- pair of neutral Cl and Bi atoms in vacuum, lowest electronic state found, relative to the separate atoms: scalar-relativistic r2SCAN (remark: not checked against measurements) interatomic potential energy U(r) at r = 0.3 Å 8232.2 eV, interatomic potential energy U(r) at r = 0.35 Å 5567.3 eV, interatomic potential energy U(r) at r = 0.4 Å 3876.4 eV, interatomic potential energy U(r) at r = 0.45 Å 2765.6 eV, interatomic potential energy U(r) at r = 0.5 Å 2024.9 eV, interatomic potential energy U(r) at r = 0.6 Å 1163.2 eV
- pair of neutral S and Cr atoms in vacuum, lowest electronic state found, relative to the separate atoms: scalar-relativistic Hartree-Fock (remark: not checked against measurements) interatomic potential energy U(r) at r = 1.1 Å 44.95 eV, interatomic potential energy U(r) at r = 1.2 Å 30.27 eV, interatomic potential energy U(r) at r = 1.3 Å 20.61 eV, interatomic potential energy U(r) at r = 1.4 Å 13.69 eV, interatomic potential energy U(r) at r = 1.5 Å 8.596 eV, interatomic potential energy U(r) at r = 1.6 Å 5.044 eV
- pair of neutral Y and Rh atoms in vacuum, lowest electronic state found, relative to the separate atoms: scalar-relativistic LDA (remark: not checked against measurements) interatomic potential energy U(r) at r = 0.3 Å 10457.1 eV, interatomic potential energy U(r) at r = 0.35 Å 7102.3 eV, interatomic potential energy U(r) at r = 0.4 Å 5038.2 eV, interatomic potential energy U(r) at r = 0.45 Å 3534.0 eV, interatomic potential energy U(r) at r = 0.5 Å 2543.2 eV, interatomic potential energy U(r) at r = 0.6 Å 1429.4 eV
- pair of neutral Cl and Fe atoms in vacuum, lowest electronic state found, relative to the separate atoms: scalar-relativistic LDA (remark: not checked against measurements) interatomic potential energy U(r) at r = 1.1 Å 35.16 eV, interatomic potential energy U(r) at r = 1.2 Å 20.80 eV, interatomic potential energy U(r) at r = 1.3 Å 11.32 eV, interatomic potential energy U(r) at r = 1.4 Å 5.059 eV, interatomic potential energy U(r) at r = 1.5 Å 0.980 eV, interatomic potential energy U(r) at r = 1.6 Å -1.606 eV
- pair of neutral Kr and Sn atoms in vacuum, lowest electronic state found, relative to the separate atoms: scalar-relativistic PBE0 (remark: not checked against measurements) interatomic potential energy U(r) at r = 2.2 Å 2.465 eV, interatomic potential energy U(r) at r = 2.4 Å 1.099 eV, interatomic potential energy U(r) at r = 2.6 Å 0.441 eV, interatomic potential energy U(r) at r = 2.8 Å 0.138 eV, interatomic potential energy U(r) at r = 3 Å 0.009 eV, interatomic potential energy U(r) at r = 3.25 Å -0.043 eV
- pair of neutral Be and N atoms in vacuum, lowest electronic state found, relative to the separate atoms: scalar-relativistic Hartree-Fock (remark: not checked against measurements) interatomic potential energy U(r) at r = 0.6 Å 56.50 eV, interatomic potential energy U(r) at r = 0.7 Å 37.27 eV, interatomic potential energy U(r) at r = 0.8 Å 23.57 eV, interatomic potential energy U(r) at r = 0.9 Å 13.48 eV, interatomic potential energy U(r) at r = 1 Å 7.436 eV, interatomic potential energy U(r) at r = 1.1 Å 4.067 eV
- pair of neutral Cs and Os atoms in vacuum, lowest electronic state found, relative to the separate atoms: scalar-relativistic r2SCAN (remark: not checked against measurements; lacks spin-orbit coupling, which matters here) interatomic potential energy U(r) at r = 1.2 Å 135.6 eV, interatomic potential energy U(r) at r = 1.3 Å 87.61 eV, interatomic potential energy U(r) at r = 1.4 Å 56.40 eV, interatomic potential energy U(r) at r = 1.5 Å 36.22 eV, interatomic potential energy U(r) at r = 1.6 Å 22.78 eV, interatomic potential energy U(r) at r = 1.8 Å 8.145 eV
- an isolated pair of neutral Kr and Sb atoms, lowest electronic state found, relative to the separate atoms: scalar-relativistic ωB97M-V (remark: not checked against measurements) interatomic potential energy U(r) at r = 0.3 Å 10824.4 eV, interatomic potential energy U(r) at r = 0.35 Å 7394.0 eV, interatomic potential energy U(r) at r = 0.4 Å 5176.5 eV, interatomic potential energy U(r) at r = 0.45 Å 3657.2 eV, interatomic potential energy U(r) at r = 0.5 Å 2669.2 eV, interatomic potential energy U(r) at r = 0.6 Å 1535.7 eV